Calculated properties

compound & symmetry & functional & calculated smallest valence-to-conduction band gap at the same k-point [eV] \\
\hline
Ga$_3$PAs$_2$ & Imm2 & HSE06 hybrid DFT & 1.821 \\